{"compound": "InAlP2", "space_group": "P-4m2", "system": "Al-site Na", "method": "DFT-HSE06", "emission width at 300 K (electron capture at charge -1) [eV]": 0.32}
{"compound": "Al7BN8", "space_group": "Cm", "system": "B-site Cr, atomically ordered alloy", "method": "DD-RSH-CAM", "remark": "this method missed its lab check on levels", "emission width at 300 K (hole capture at charge -1) [eV]": 0.68}
{"compound": "Ge4SeS3", "space_group": "P-1", "system": "S-site Sb, chemically ordered alloy, 2i site, 3 Ge neighbors, mean bond length 2.44 Å", "method": "DFT-HSE06", "remark": "may be too deep; a charge may not be stable; not checked against measurements", "emission width at 300 K (electron capture at charge 0) [eV]": 0.27}
{"compound": "Ga3AlP4", "space_group": "P-43m", "system": "Mo at an interstitial site, atomically ordered alloy", "method": "DD-RSH-CAM", "remark": "a lower state may be missing; this method missed its lab check on levels", "emission width at 300 K (electron capture at charge +1) [eV]": 0.23}
{"compound": "Al2SbAs", "space_group": "P-4m2", "system": "Hf on Al's site, an ordered alloy", "method": "DFT-HSE06", "remark": "this method missed its lab check on levels", "emission width at 300 K (hole capture at charge 0) [eV]": 0.22}
{"compound": "InAl3P4", "space_group": "P-43m", "system": "Al-site Pt, atomically ordered alloy", "method": "DFT-HSE06", "emission width at 300 K (hole capture at charge -1) [eV]": 0.27}
{"compound": "Ge4Se3S", "space_group": "P-1", "system": "S-site N, atomically ordered alloy", "method": "DD-RSH-CAM", "remark": "may be too deep; a lower state may be missing; this method missed its lab check on levels", "emission width at 300 K (electron capture at charge 0) [eV]": 0.31}
{"compound": "γ-InSe", "space_group": "R3m", "system": "Pd at an interstitial site", "method": "DD-RSH-CAM", "remark": "a lower state may be missing; this method missed its lab check on levels", "emission width at 300 K (electron capture at charge +1) [eV]": 0.21}
{"compound": "HfSiO4", "space_group": "I41/amd", "system": "K on Hf's site", "method": "DD-RSH-CAM", "emission width at 300 K (electron capture at charge -2) [eV]": 0.90}
{"compound": "Zn4SeS3", "space_group": "P-43m", "system": "Se-site Sn, atomically ordered alloy", "method": "DD-RSH-CAM", "emission width at 300 K (hole capture at charge 0) [eV]": 0.39}
{"compound": "GaAl3P4", "space_group": "P-43m", "system": "Ni at an interstitial site, atomically ordered alloy", "method": "DD-RSH-CAM", "remark": "a lower state may be missing; this method missed its lab check on levels", "emission width at 300 K (electron capture at charge +2) [eV]": 0.26}
{"compound": "Dy2O3", "space_group": "Ia-3", "system": "K at an interstitial site", "method": "DFT-HSE06", "remark": "a lower state may be missing; the carriers may be the host's own; this method missed its lab check on levels", "emission width at 300 K (hole capture at charge 0) [eV]": 0.64}